Computed values

We ran PBEsol on Cl6 Cs1 Mo1 Na1 (space group P312) and found that its lowest zone-center optical phonon frequency (negative if imaginary) is 10.73 cm-1.
When GaBP2 (space group P-4m2) (-0.8% uniaxial strain along [100]) is calculated with HSEsol, the calculated lowest direct bandgap is 1.341 eV.